According to SevenNet-l3i5 (machine-learned potential), SrZrSb (space group I4/mmm, #139) has a lowest optical phonon at the zone centre (negative if imaginary) of 58.79 cm⁻¹.
According to MACE-MPA-0 (machine-learned potential), Mn2CuNiSe4 (space group P-42m) has a lowest optical phonon at the zone centre (negative if imaginary) of -34.02 cm⁻¹.
According to MACE-MPA-0 (machine-learned potential), MgCu$_{2}$Ga (space group I$\bar{4}$m2, #119) has a lowest optical phonon at the zone centre (negative if imaginary) of 112.7 cm⁻¹.
According to MACE-MPA-0 (machine-learned potential), InGa$_{3}$BP$_{5}$ (space group R3m, #160) has a lowest optical phonon at the zone centre (negative if imaginary) of 47.06 cm⁻¹.
According to PET-OMat-S (machine-learned potential), AgAu8In3 (space group R3m) has a lowest optical phonon at the zone centre (negative if imaginary) of -46.43 cm⁻¹.
According to MACE-MPA-0 (machine-learned potential), CuAlO$_{2}$ (space group C2, #5) (remark: doubtful) has a lowest optical phonon at the zone centre (negative if imaginary) of 60.45 cm⁻¹.
According to PBEsol, ScAgSe$_{2}$ (space group C2/m, #12) has a lowest optical phonon at the zone centre (negative if imaginary) of 48.96 cm⁻¹.
At the SOGGA level, KBaP (space group F$\bar{4}$3m, #216) shows a lowest optical phonon at the zone centre (negative if imaginary) of 116.9 cm⁻¹ and a birefringence (extraordinary less ordinary index) of 0.000.
According to MACE-MPA-0 (machine-learned potential), CsAl$_{5}$S$_{8}$ (space group C2/m, #12) has a lowest optical phonon at the zone centre (negative if imaginary) of 30.80 cm⁻¹.
At the PET-OMAD-S (machine-learned potential) level, LuMgSn$_{2}$ (space group P4/nmm, #129) shows a lowest optical phonon at the zone centre (negative if imaginary) of 39.07 cm⁻¹.
At the PET-OMAD-S (machine-learned potential) level, Al$_{7}$PAs$_{2}$Sb$_{4}$ (space group R3m, #160) shows a lowest optical phonon at the zone centre (negative if imaginary) of 31.60 cm⁻¹.
At the PET-OMat-S (machine-learned potential) level, Pt3Rh3Al2 (space group Pmmm) shows a lowest optical phonon at the zone centre (negative if imaginary) of 65.76 cm⁻¹.
According to SevenNet-l3i5 (machine-learned potential), Nb$_{3}$AlN$_{2}$ (space group P6$_{3}$/mmc, #194) has a lowest optical phonon at the zone centre (negative if imaginary) of 49.76 cm⁻¹.
According to PET-OMat-S (machine-learned potential), RhPdNi2Si2 (space group P4mm) has a lowest optical phonon at the zone centre (negative if imaginary) of 131.3 cm⁻¹.
According to LDA, C15 ZrCo$_{2}$ has a lowest optical phonon at the zone centre (negative if imaginary) of 102.8 cm⁻¹.
At the PET-OMat-S (machine-learned potential) level, Ni$_{2}$Co$_{5}$Cu (space group Cmmm, #65) shows a lowest optical phonon at the zone centre (negative if imaginary) of 107.2 cm⁻¹.
According to PET-OMat-S (machine-learned potential), TaAg2Cu (space group P4/mmm) has a lowest optical phonon at the zone centre (negative if imaginary) of 87.03 cm⁻¹.
According to PET-OMat-S (machine-learned potential), ordered In$_{4.5}$Ga$_{0.5}$Pb (space group P4/mmm, #123) (remark: doubtful: it relaxed to a cell whose proportions differ from the given one's by over 8%) has a lowest optical phonon at the zone centre (negative if imaginary) of 13.01 cm⁻¹.
According to PET-OMAD-S+D3(BJ) (machine-learned potential), LaH$_{2}$I (space group R$\bar{3}$m, #166) has a lowest optical phonon at the zone centre (negative if imaginary) of 46.42 cm⁻¹.
According to MACE-MPA-0 (machine-learned potential), Pb5Ge3O8 (space group Cm) has a lowest optical phonon at the zone centre (negative if imaginary) of -235.5 cm⁻¹.
According to MACE-MPA-0 (machine-learned potential), MoRuCu (space group I4mm, #107) has a lowest optical phonon at the zone centre (negative if imaginary) of 129.1 cm⁻¹.
At the rVV10 level, CH$_{4}$ (space group I$\bar{4}$3m, #217) (at 0.5 GPa) (remark: doubtful: two programs disagree under rVV10) shows a lowest optical phonon at the zone centre (negative if imaginary) of 175.9 cm⁻¹.
According to MACE-MPA-0 (machine-learned potential), NaScTa$_{2}$O$_{6}$ (space group Fm$\bar{3}$m, #225) has a lowest optical phonon at the zone centre (negative if imaginary) of -269.7 cm⁻¹.
At the SevenNet-0 (machine-learned potential) level, Pd4NiAuIn6 (space group I4/mmm) shows a lowest optical phonon at the zone centre (negative if imaginary) of -30.86 cm⁻¹.
According to PBEsol, Au2ZnSiS3Se (space group Cm) (remark: doubtful: it relaxed to a cell whose proportions differ from the given one's by over 8%) has a lowest optical phonon at the zone centre (negative if imaginary) of 25.21 cm⁻¹, an onset of strong absorption (10 per μm) of 2.094 eV, a reflectance at 589 nm of 33.50 %, a refractive index at 589 nm of 3.681, an extinction coefficient at 589 nm of 0.479 and a refractive index at 193 nm of 1.998.
According to PBEsol, a two-dimensional structure of SnMgSSe has a lowest optical phonon at the zone centre (negative if imaginary) of 31.47 cm⁻¹.
According to PET-OMat-S (machine-learned potential), YbAu2 (space group Fd-3m) has a lowest optical phonon at the zone centre (negative if imaginary) of -43.66 cm⁻¹.
According to MACE-MPA-0 (machine-learned potential), Au$_{2}$Cu$_{3}$NiIn$_{2}$ (space group Amm2, #38) has a lowest optical phonon at the zone centre (negative if imaginary) of 39.24 cm⁻¹.
At the PBEsol level, MnAuCoGe (space group F-43m) shows a lowest optical phonon at the zone centre (negative if imaginary) of 77.57 cm⁻¹.
According to rVV10, Tl4SSe (space group C2/m) has a lowest optical phonon at the zone centre (negative if imaginary) of 15.82 cm⁻¹.
At the PET-OMat-S (machine-learned potential) level, Sc$_{2}$In$_{3}$B$_{2}$N$_{7}$ (space group I4mm, #107) shows a lowest optical phonon at the zone centre (negative if imaginary) of -615.9 cm⁻¹.
According to PBEsol, LiSb3O4Br2 (space group Amm2) has a lowest optical phonon at the zone centre (negative if imaginary) of 67.01 cm⁻¹, a mean electronic relative permittivity of 6.515 and a long-wavelength refractive index (mean over directions) of 2.553.